DFT results

HSE06 ΔSCF on r2SCAN+rVV10 geometries run on clean m-HfO₂(1̄11), C atom (bonded to H, 2 C and Co; one of 5 alike) of intact adsorbed CoCp(CO)2, coverage 0.76 per nm² (remark: not checked against measurements) finished: core-level C 1s binding-energy shift (relative to C bonded to H, 2 C and Co in gaseous CoCp(CO)2) = -1.14 eV
r2SCAN ΔSCF on r2SCAN+rVV10 geometries run on a-SiO₂ with 2.1 OSiMe3/nm² and 2.1 OH/nm², C atom (in C7H6O; bonded to 3 C) of reacted benzaldehyde (turned into C8H9O (with CH3 from the slab, on Si)), coverage 0.69 per nm² (remark: not checked against measurements; one small patch, and a learned potential made the glass; the surface is metastable, as it has a lower form; other products may be lower) finished: core-level C 1s binding-energy shift (relative to C bonded to 3 C in gaseous benzaldehyde) = -1.40 eV, initial-state part of the C 1s shift (relative to C bonded to 3 C in gaseous benzaldehyde) = -0.55 eV, final-state (screening) part of the C 1s shift (relative to C bonded to 3 C in gaseous benzaldehyde) = -0.85 eV